Simulation summary

Crystal & Symmetry & Case & Method & Remark & Result & expt. \\
\hline
NiBiSe & P213 & neutral Se-on-Bi antisite, 24-atom cell, from the pure elements & DFT-LDA & doubtful: it includes the strain energy of another functional's geometry & defect formation enthalpy ΔHf 0.5 eV & - \\
rhombohedral barium tin oxide(11-20) slab & R-3 & 8.5 Å thick film & HSE06 hybrid DFT & - & calculated energy gap 3.9 eV & bulk BaSnO3 (perovskite, Pm-3m): band gap 3.1 eV \\
orthorhombic TiNb2Al9 & Fmmm & - & r2SCAN meta-GGA & - & a 5.419 Å; lattice parameter b 8.582 Å; unit-cell edge length c 16.24 Å & - \\
tetragonal CaMgIn & P4/nmm & - & r2SCAN+SOC & - & D(E) averaged from about 0.4 eV below to about 0.4 eV above EF 0.469 states/eV per atom & - \\
trigonal CdZn2Se2Te(11-20) slab & P3m1 & 4.2 Å thick film & PET-OMAD-S+D3(BJ) (machine-learned potential) & - & surface energy 0.5 J/m^2 & - \\
rhombohedral Na2AgPbCl6 & R3 & point defect S_Cl (site 2 of 2), site fraction 1/24 & r2SCAN+SOC & - & D(E) averaged from about 0.4 eV below to about 0.4 eV above EF 0.273 states/eV per atom & - \\
cubic iron monosilicide(110) slab & Pm-3m & 17.4 Å thick film & r2SCAN meta-GGA & - & D(E) averaged from about 0.2 eV below to about 0.2 eV above EF 0.238 states/eV per atom & - \\
tetragonal Ga4BAs5 & I-4 & point defect Bi_As (next to 4 Ga), site fraction 1/15 & HSE06 hybrid DFT & doubtful: it includes the strain energy of another functional's geometry & substitutional energy 1.6 eV & - \\
rhombohedral TiCoAl2(11-20) slab & R3m & 8.5 Å thick film & GGA-PBEsol & - & calculated energy gap 0.0 eV & - \\
BaAu5 & P6/mmm & (10-10) surface, 16.0 Å film & HSE06 hybrid DFT & - & workfunction 4.3 eV & - \\
Ta3NbNi8Cu4 & Fmm2 & - & r2SCAN meta-GGA & - & ρ_calc 11.41 g/cm³; average distance from each atom to its closest neighbor 2.499 Å; a 8.598 Å; lattice parameter b 10.41 Å; unit-cell edge length c 8.837 Å; mean nearest-neighbour (NN) distance of niobium for a coordination number of 12 2.607 Å & - \\
tetragonal LaAu2Ag2(100) slab & I4/mmm & 4.0 Å thick film & EV93 & - & D(E) averaged from about 0.2 eV below to about 0.2 eV above EF 0.860 states/eV per atom & - \\
tetragonal ReGa3 & P42/mnm & - & SevenNet-l3i5 (machine-learned potential) & - & mean atomic volume 19 Å³/atom & - \\
MgLaGa2Al & I-4m2 & - & r2SCAN+SOC & - & D(E) averaged from about 0.4 eV below to about 0.4 eV above EF 0.409 states/eV per atom & - \\
SrTiO3 & R-3 & (11-20) surface, 8.0 Å film & r2SCAN meta-GGA & - & E_vac − E_CBM 2.1 eV & SrTiO3 (perovskite, Pm-3m): electron affinity 4.1 eV \\
In3Al5P6Sb2 & Cm & neutral Al vacancy (site 5 of 5), 48-atom cell & GGA-PBEsol & - & D(E) averaged from about 0.4 eV below to about 0.4 eV above EF 0.193 states/eV per atom & - \\
Ga6P5Sb & Cm & (010) surface, 17.6 Å film & r2SCAN+rVV10 & - & ionization potential 4.9 eV & - \\
MnGa2SbO8 & Cmmm & Zn substituting for Ga, 1 in 4 & GGA-PBEsol & - & D(E) averaged from about 0.4 eV below to about 0.4 eV above EF 0.325 states/eV per atom; electron spin polarization in an energy window around EF 60.44 %; cell spin magnetic moment 3.046 Bohr magnetons; max. atomic spin moment ms 1.726 Bohr magnetons & - \\
hexagonal scandium monoselenide & P63/mmc & - & DFT-LDA & - & formation energy -1.8 eV per atom & - \\
TaMoS2Se2 & Pmc21 & - & r2SCAN+SOC & - & D(E) averaged from about 0.4 eV below to about 0.4 eV above EF 0.446 states/eV per atom & - \\
trigonal Mg3Zn8Sn & P3m1 & - & r2SCAN meta-GGA & - & D(E) averaged from about 0.4 eV below to about 0.4 eV above EF 0.269 states/eV per atom & - \\
orthorhombic CdZnS2(110) slab & Pmc21 & 6.8 Å thick film & DFT-LDA & doubtful: it includes the strain energy of another functional's geometry & surface energy 0.5 J/m^2 & - \\
Pt3Au2 & - & (0001) film, about 12 Å thick ({111} on the underlying cubic axes), with Ni for the outermost Pt & GGA-PBEsol & doubtful & distance between the outermost atomic planes 8.828 Å & - \\
tetragonal YCo2SiP & I4mm & point defect C_P, site fraction 1/5 & PBEsol+DMFT & - & largest local d moment surviving at long times in the paramagnet 0.249 Bohr magnetons; maximum equal-time d-shell moment 1.399 Bohr magnetons & - \\